Simulation summary

| Crystal | System | Method | Remark | Quadrupole coupling constant eQV_zz/h for titanium-47 [MHz] |
|---|---|---|---|---|
| rutile titanium dioxide | technetium incorporated on the titanium sublattice, charge 0, spin 3/2, about D2h symmetry, nucleus: Ti with 6 O at 1.92 to 1.99 Å, 3.57 Å from the atom with the most spin, mean of 4 alike | r²SCAN on HSE06 geometries | not checked against measurements | -16.0 |